Calculated properties

At the r2SCAN level, In2GaSn3 in C2/m, #12 shows a reflectance at 450 nm of 90 %, a reflectance at 550 nm of 90 %, a reflectance at 633 nm of 90 % and a reflectance at 650 nm of 90 %.

At the r2SCAN level, SrAg4Al9 in I4/mcm, #140 shows a reflectance at 450 nm of 69 %, a reflectance at 550 nm of 71 %, a reflectance at 633 nm of 71 % and a reflectance at 650 nm of 71 %.

At the r²SCAN+rVV10 level, La5SbS4 in Immm, #71 shows a reflectance at 450 nm of 23 %, a reflectance at 550 nm of 18 %, a reflectance at 633 nm of 20 % and a reflectance at 650 nm of 22 %.

At the r2SCAN level, Zr4As3P in R-3m, #166 shows a reflectance at 450 nm of 42 %, a reflectance at 550 nm of 40 %, a reflectance at 633 nm of 40 % and a reflectance at 650 nm of 41 %.